Simulation summary

WC run on Pd5AgP (space group No. 123) finished: calculated band gap = 0.00 eV